Q: What does r2SCAN give for Be₂Si₂P₃As [C2]?
A: The formation energy is -0.41 eV per atom.

Q: What does HISS give for rutile SnO2 [P42/mnm]?
A: The theoretical smallest direct gap is 4.018 eV.
In experiments on it, the band gap is 3.6 eV (0 K).